compound	symmetry	functional	remark	result
Zr3FeSe6	R-3	N12	doubtful	E_f -1.10 eV per atom
Sc2Co3Fe	P63/mmc	GGA-PBEsol	-	B_0 145 GPa